DFT results

Task: estimate the MGGAC result for a neutral selenium-on-nickel antisite defect (4-fold site) in tetragonal PdNi₅Se₈ (I4̄m2, #119) (28-atom host supercell).
Answer: density of states within about 0.4 eV of the Fermi level 0.524 states/eV per atom

Q: What does HISS give for the (110) surface plane of tetragonal Y₅RhAu₄ (P4/mmm, #123) (7.5 Å thin film)?
A: The density of states within about 0.2 eV of the Fermi level is 0.592 states/eV per atom.

Q: What does PET-OMAD-S (machine-learned potential) give for Y3PBi2 (P-3m1)?
A: The bulk modulus is 68 GPa.

Task: estimate the MACE-MPA-0 (machine-learned potential) result for an arsenic atom occupying a selenium lattice site (next to 1 Mo and 2 Nb) in monoclinic NbMo₃S₆Se₂ (Pm, #6) (site fraction 1/4) (remark: doubtful: it includes the strain energy of another functional's geometry).
Answer: substitution energy 1.35 eV

Task: estimate the DFT-r2SCAN result for CaTiIr2Ge (I-4m2).
Answer: formation energy -0.75 eV per atom

Q: What does DFT-PBEsol give for the (112̄0) surface plane of rhombohedral germanium monosulfide (R3m, #160) (5.6 Å thin film)?
A: The mean distance to the nearest neighbour is 2.335 Å, the distance between the film's outermost nuclei is 3.552 Å and the shortest distance between two atoms is 2.209 Å.

Q: What does mBEEF give for the (110) surface plane of tetragonal ordered MgSe₀.₅Te₀.₅ (P4/mmm, #123) (17.1 Å thin film)?
A: The surface energy is 0.15 J/m².

Q: What does HISS give for a thin (101̄0)-oriented layer of CsVMo₂O₈ (thickness t ≈ 15 Å)?
A: The electron affinity is 3.39 eV.

Q: What does PBEsol+SOC give for the (010) surface plane of orthorhombic Sc₃Mn₂PdGe₃ (Amm2, #38) (5.6 Å thin film) (remark: not the ground state)?
A: The surface energy is 2.04 J/m².

Q: What does DFT-r2SCAN give for the (110) surface of ZrAu2Al (Fm-3m) (4.6 Å film)?
A: The surface energy is 1.31 J/m².

Task: estimate the TM result for β-tungsten monoboride.
Answer: density of states within about 0.2 eV of the Fermi level 0.399 states/eV per atom and mean Fermi velocity 6.542 10⁵ m/s

Q: What does DFT (LDA) give for a neutral gallium-on-aluminum antisite defect (next to 4 N) in triclinic Ga₆Al₂N₅As₃ (P1, #1) (32-atom host supercell)?
A: The density of states within about 0.4 eV of the Fermi level is 0.061 states/eV per atom.